[CCSD(T)//ωB97X-D3(BJ)] CF2Cl⁺ formation from gas-phase CF2ClI (e⁻ + CF2ClI → CF2Cl⁺ + I + 2e⁻): thermodynamic threshold energy at 0 K = 10.56 eV
[scalar-relativistic r2SCAN] an isolated pair of neutral Mn and Se atoms, lowest electronic state found, classical scattering by the repulsive part of the potential, Mn striking Se at rest, by laboratory energy (remark: not checked against measurements): Sn at 170 eV = 309 eV Å², Sn at 509 eV = 576 eV Å², Sn at 1696 eV = 1000 eV Å², Sn at 5087 eV = 1500 eV Å²
[ωB97M-V//ωB97X-D3(BJ)] H loss from PH2Cl⁺ to give PHCl⁺ in the gas phase (remark: not checked against measurements): E_diss at 0 K = 2.56 eV
[CCSD(T)//PBE0-D3(BJ)] the gas-phase reaction As(NMe2)3 → AsH(NMe2)2 + MeN=CH2 (remark: not checked against measurements): enthalpy of activation, ΔH‡, at T = 298 K for one step = 317.8 kJ/mol
[r2SCAN+rVV10 with HSE06 band edges] 3R-MoS2 [R3m], N on S's site, on the 3a site with 3 Mo neighbours at a mean 2.40 Å (remark: this method missed its lab check): upper limit of the stable charge-state range = 0.00 e, lower limit of the stable charge states = -1 e
[r2SCAN+rVV10//rev-vdW-DF2] surface reaction CNH2* → CNH* + H* on the Ni-terminated δ-Ni2Si(100) surface (axes b < a < c) (remark: not checked against measurements): surface reaction energy ΔE, each adsorbate in its own cell = -0.17 eV
[HISS] interstitial H in amorphous In-Ga-Zn oxide (In:Ga:Zn = 1:1:2), 162-atom sample no. 2 (remark: a learned potential made the glass; not checked against measurements): Ec − E(+1/-1) between the ground-state sites of the two charge states (q = -1: hydride only) = -0.18 eV, CTL (+1/-1) depth from the CBM, most stable site at each charge = 0.16 eV
[r2SCAN+rVV10 with HSE06 band edges] 2H-molybdenum(IV) selenide [#194], C_{Mo} defect: zero-phonon transition energy for electron capture by the q = 0 defect = 0.90 eV, Franck–Condon relaxation energy on electron trapping by the 0 charge state = 0.08 eV, emission linewidth at 300 K for electron capture by the 0 charge state = 0.15 eV